Calculated properties

CuAu-I-type PdMn by LAK => density of states within about 0.4 eV of the Fermi level 0.306 states/eV per atom, largest spin moment on one atom 4.137 μB; vs experimental value: PdMn (CuAuI type, P4/mmm): ordered moment = 4.4 μB (for Mn, 298 K, neutron diffraction)